compound  space group  case  functional  remark  result
TiSi2  Cmcm  He trapped at a vacancy of Ti, He next to 10 Si  r2SCAN+rVV10 on rescaled r2SCAN geometries  not checked against measurements  binding energy of interstitial helium to the vacancy excluding ZPE (positive for attraction) 2.98 eV; He–vacancy binding energy (relative to interstitial He, positive for attraction, with r2SCAN ZPE correction) 3.02 eV
alpha-CaF2  -  Rh_{Ca}  DD-RSH-CAM  less sure for a partly filled d or f shell; the host's gap may be too wide  E(1-/2-) - E_VBM 11.62 eV; E_CBM - E(1-/2-) 1.72 eV
polar orthorhombic HfO2  Pca2_1  (C_{O} + C_{O}) complex, charge +4, at a 4-fold site of O, C1 symmetry, atom: one of the defect's two C, with 1 C, 2 O and 3 Hf as neighbours  DFT (r2SCAN)  -  ω_E (stiffest axis, all other atoms clamped) 1213 cm⁻¹; middle principal Einstein frequency of the atom with the rest of the lattice held fixed 957 cm⁻¹; lowest vibrational wavenumber from the single-atom partial Hessian (all other atoms frozen) 691 cm⁻¹
bare TiN(100)  -  surface Ti atom (bonded to 5 N, and to C of the adsorbate; level with the adsorbate-free surface's top heavy atom) beside the adsorbed product of the step CoCp(CO)2 → Co(C5H5)(CO)* + CO*, coverage 0.86 per nm²  r2SCAN+rVV10  the product may have lower forms  shortest Ti-N bond distance 2.12 angstrom; Ti-N bond length (max) 2.14 angstrom; length of the Ti-C bond to the adsorbed species 2.19 angstrom
gas-phase dissociative electron attachment e⁻ + TaCl3(OiPr)2 → TaCl3(OiPr)⁻ + OiPr  -  -  r2SCAN-D4//ωB97X-D3(BJ)  not checked against measurements  0 K thermochemical limit for the reaction 2.91 eV
4H-SiC  P6_3mc  Na_{C}, 4H, Na_C(h), off-center and interstitial-plus-vacancy-like, charge +2, 1 unpaired electron, [Na_C] = 1e20 cm⁻³, free-carrier scattering not included  r2SCAN + T-matrix and Boltzmann transport  this method missed its lab check on dopants that give free carriers; the defect's scattering is probably a little low; leaves out scattering by the defect's spin or reorientation; may not be converged in the phonon mesh  phonon thermal conductivity normal to the c-axis at 300 K 150 W/(m·K); c-axis lattice thermal conductivity κ_L at 300 K 140 W/(m·K)
β-Si3N4(0001) with 6.0 NH2 and 6.0 NH per nm²  -  etch step (*N)2(*NH)Ti(NH2) + HF(g) → (*N)2(*NH)TiF + NH3(g) (HF replacing NH2; Ti in place of the reacting Si atom), 1.50 nm² cell  HSE06-D3(BJ)//r2SCAN+rVV10 with a ωB97M-V cluster correction  r2SCAN+rVV10 missed its lab check on barriers; a higher saddle may lie on the way; the saddle covers only a later part of the step  activation energy relative to the start of the reaction path 0.04 eV; E_TS (relative to separated reactants) -1.26 eV; overall activation energy (maximum energy rise from any state to any later state, desorption included) 0.21 eV
a-In–Ga–Zn–O with cation ratio In:Ga:Zn = 2:1:1  -  O atom (neighbours Ga at 1.85 Å (which has 3 O), Zn at 1.93 Å (5 O), In at 2.07 Å (5 O); 2.33 Å from the defect) at an O vacancy (charge 0; the missing O was bonded to 1 In and 2 Ga; nearest metals Ga at 1.1 Å, Ga at 1.7 Å, In at 2.6 Å, In at 3.0 Å and Zn at 3.3 Å)  DFT (r2SCAN)  not checked against measurements; a learned potential made the glass; with the core hole its sign may differ  ΔE_B(O 1s, initial state) with respect to the pristine-film O average -0.06 eV; initial-state ΔBE(O 1s) vs. the same atom without the defect 0.39 eV
ZrBr4* → ZrBr3* + Br* on the Al-terminated D0₂₃ ZrAl3(110) surface  -  -  harmonic transition-state theory on optB88-vdW//rev-vdW-DF2  the same calculation in rev-vdW-DF2 missed its lab check on barriers  log₁₀ of the forward rate constant k_f (s⁻¹) at 200 °C 5.0; log₁₀ of the forward rate constant k_f (s⁻¹) at 300 °C 6.4; log₁₀ of the forward rate constant k_f (s⁻¹) at 400 °C 7.4; log10 k_b (s⁻¹ per site, unit coverages) at 300 °C 8.6; common logarithm of the reaction probability per molecule striking the surface from the gas at 300 °C 0.0
In-Ga-O in the amorphous phase (In:Ga at. ratio 1:1)  -  In atom (bonded to 5 O; 3.90 Å from the defect) at an O vacancy with one H 2.6 Å away (charge -1; as H on metal; the missing O was bonded to 2 In and 1 Ga; the metals nearest to the vacant site are Ga at 1.6 Å, In at 1.9 Å, In at 2.0 Å, Ga at 3.6 Å and In at 3.7 Å)  DFT (r2SCAN)  such values missed their lab check, which had only other elements; a learned potential made the glass; metals trap two of the electrons, and in HSE06 such forms are almost never as stable as charge +1  ¹¹⁵In nuclear quadrupole coupling constant (C_Q) -157 MHz; asymmetry parameter of the nuclear quadrupole interaction 0.85
Mo impurity in the Σ27 (115)/[1-10] symmetrical tilt grain boundary of fcc Cu  -  one impurity atom per 1.00 nm²  DFT (r2SCAN)  this method missed its lab check  segregation energy at the preferred site with respect to the substitutional position in bulk Cu (negative = exothermic) -0.46 eV
W-for-Si substitution at the (011) twin boundary of MnP-structure NiSi  -  segregant areal density 3.01 nm^-2  PBEsol + Landauer transport  the same calculation in r2SCAN missed its lab check on pure metals' clean boundaries; the solute changed the boundary's structure; may not be converged  segregation-induced change in GB specific resistance 1.01 fΩ m²; resistance-area product 2.79 fΩ m²; mean electron reflection probability 61.4 %; ballistic Landauer conductance per unit area 0.2201 ×10¹⁵ S/m²
In-Ga-O in the amorphous phase (In:Ga at. ratio 1:5)  -  Ga atom (bonded to 5 O; 2.47 Å from the defect) at interstitial H (charge +1; as a hydroxyl; nearest metals Ga at 2.3 Å, Ga at 2.5 Å, Ga at 2.5 Å, Ga at 2.7 Å and Ga at 3.2 Å)  HSE06 on r2SCAN geometries  such values missed their lab check; a learned potential made the glass; the sign means little, as η is near 1  ⁷¹Ga C_Q 16.2 MHz
InGaZnO4 (amorphous, low density, 5.53 g/cm³)  -  O atom (neighbours Ga at 1.77 Å (which has 3 O), In at 2.18 Å (5 O), In at 2.21 Å (5 O); 2.66 Å from the defect) at an O vacancy (charge +2; the missing O was bonded to 1 In, 1 Ga and 2 Zn; nearest metals Ga at 2.4 Å, In at 2.5 Å, Zn at 2.5 Å, Zn at 2.8 Å and Ga at 3.2 Å), broadening of 1 eV, energy axis shifted so the ZnO peak matches experiment  r2SCAN with a full core hole  such values missed their lab check; a learned potential made the glass  O K-edge absorption onset at a cross section of 0.25 Mb 531.03 eV; centre of gravity of the oxygen K-edge X-ray absorption spectrum over 528–548 eV 538.28 eV; E_peak (O K-edge XAS, peak 1 of 4) 532.5 eV; hν at the 2nd of 4 O K-edge absorption maxima 538.2 eV; O K-edge photoabsorption peak location (no. 3 of 4) 540.6 eV; E_peak (O K-edge XAS, peak 4 of 4) 545.8 eV
regular near-interface Ge-Ge bond in a nitrided-GeO2/Ge(001) stack  -  1.1 Å into the Ge from interface 2, total charge 0, reaction: among the atoms of Ge-Ge + NH3, a step that breaks Ge-N, Ge-Ge and N-H and forms Ge-H, Ge-H, Ge-O and Ge-N  r2SCAN+rVV10  one path at one site in one model; a more direct path may be much lower; an end point may not be fully relaxed; more than one step, with one saddle converged; not checked against measurements  reverse activation energy 0.92 eV
MoO2Cl2 on the fluorinated (0001) surface of wurtzite ZnO, bridging F density 5.6 nm⁻²  -  0.92 intact molecules per nm²  HSE06-D3//r2SCAN+rVV10  not checked against measurements; the slab has an unscreened polarization field; a bond of the surface opens  adsorption energy E_ads (negative = exothermic) -2.24 eV
α-cristobalite SiO2(101) with 4.9 single silanols per nm²  -  reaction O-H* + SiH3Me → O-SiH2Me* + H2 (first ligand exchange), 1.63 nm² cell  r2SCAN+rVV10  -  energy of the slab's highest occupied state with respect to vacuum prior to reaction -8.31 eV; slab ε_LUMO referenced to the vacuum level (before reaction) -1.59 eV; change in the supercell dipole moment along the outward surface normal from the pre-reaction surface to the TS 0.00 e Å
dissociation step *Ti(C6H6)2 → *Ti(C6H6) + *C6H6 on the (0001) facet of Ti5Si3 terminated by both Si and Ti  -  -  rev-vdW-DF2  -  Ti-C bond length in the transition state (breaking bond) 2.39 angstrom; magnitude of the imaginary vibrational wavenumber at the saddle point, slab kept rigid 107 cm⁻¹; q_Bader(ads) at the TS -0.69 e; ZPE difference between transition state and initial state -0.07 eV
amorphous In-Ga-Zn oxide (In:Ga:Zn = 2:1:3)  -  metal with a share of the trapped electrons at an O vacancy holding one H (charge -1; with two electrons trapped on metals)  LAK on r2SCAN geometries  such values missed their lab check, which had only other elements; a learned potential made the glass; most sites may ionize in a larger cell; some sites aren't minima in HSE06; some sites include a lasting rearrangement of the glass; most sites are probably less stable than at charge +1  mean magnitude of the ¹¹⁵In quadrupolar coupling constant C_Q over 27 sites where that atom is In 324 MHz; minimum magnitude of the ¹¹⁵In quadrupolar coupling constant C_Q over 27 In sites 165 MHz; maximum magnitude of the ¹¹⁵In quadrupolar coupling constant C_Q over 27 In sites 571 MHz; 1σ spread in the magnitude of C_Q(¹¹⁵In) across 27 In sites 105 MHz; mean absolute nuclear quadrupole coupling constant C_Q of indium-115 across the 4 sites with 3 bonded oxygen neighbours 335 MHz; mean absolute nuclear quadrupole coupling constant C_Q of indium-115 across the 16 sites with 4 bonded oxygen neighbours 320 MHz
In-Ga-O in the amorphous phase (In:Ga at. ratio 3:1)  -  O atom (bonded to 2 In and 2 Ga; 3.31 Å from the defect) at an O vacancy (charge 0; the missing O was bonded to 2 In and 1 Ga; nearest metals In at 1.9 Å, In at 2.1 Å, Ga at 2.1 Å, In at 3.4 Å and In at 3.5 Å)  HSE06 on r2SCAN geometries  such values missed their lab check; a learned potential made the glass; it may ionize in a larger cell  NQCC C_Q for ¹⁷O 3.15 MHz
GaSb  -  Rh_{Ga}, using elemental reference phases for the atomic chemical potentials  hybrid DFT (HSE06)  an unsure finite-size correction; a lower state may be missing; a hybrid suits this metal reservoir poorly; not checked against measurements  formation energy ΔE_f with the Fermi level at the center of the bandgap 1.08 eV; thermodynamically stable charge state at E_F = E_VBM + E_g/2 0.00 e; defect formation energy ΔH_D,q (q = 0, E_F = E_V) 1.08 eV
TaB2  P6/mmm  vacancy-mediated migration of Na, replacing tantalum, with a tantalum-site vacancy as its partner  optB86b-vdW on r2SCAN geometries  the same calculation in r2SCAN missed its lab check; a structure wasn't relaxed in its final electronic state  activation energy of diffusion at a fixed vacancy concentration 6.55 eV
thermal Rh ALD on Rh(211) using a CpRh(CO)2/O3/H2 pulse sequence  -  doses: 10 Pa for 2 s then 100 Pa for 10 s then 100 Pa for 10 s, with 5 s purges  a mean-field microkinetic model on RPBE//rev-vdW-DF2 (worse than guessing on published processes)  this model missed its lab check; every site acts as a step edge in the model; the precursor already loosens a ligand as it lands; the model has no sink for the precursor's carbon, so any that stays limits growth; saturation is unsure, as dense layers rebuild the surface; no growth of Rh; that may be false, as this functional puts deposition too far uphill; not yet steady  net number of Rh atoms deposited per unit area per cycle at 100 °C 0.094 atoms/nm²
ordered Hf0.5Zr0.5O2  Pc  (F_{O} + Ga_{Hf}) complex, polar orthorhombic phase, Hf and Zr in alternate (001) planes, charge +1, spin 1/2, on the O site with 2 Hf and 1 Zr at a mean 2.11 Å, about C1 symmetry, nucleus: F with 1 Hf at 2.08 Å and 1 Zr at 2.21 Å, part of the defect, 2.66 Å from the atom with the most spin  PBEsol on HSE06 geometries  a lower, rearranged state exists; in a test radical the isotropic part was over 25% off the all-electron value  isotropic ¹⁹F hyperfine coupling constant -6.94 MHz; anisotropic ¹⁹F hyperfine constant b (A∥ = a + 2b) 11.0 MHz